With r2SCAN+U+rVV10, we obtain for In₂VCl₅ [Imm2] an electron effective mass of 15.00 m_e.
With r²SCAN, we obtain for SrTaAsO₆ [P312] an electron effective mass of 0.67 m_e.
Calculations on KCoRhSe3 [P21/m] with r²SCAN yield an electron effective mass of 3.50 m_e.
With r²SCAN, we obtain for In₂O(AsO₄) [P-1] an electron effective mass of 0.63 m_e.